Hf2N2IBr, free-standing 2D crystal, two layers, parallel, I over Br
functional: HSE06@PBE
remark: doubtful
ionization energy: 5.82 eV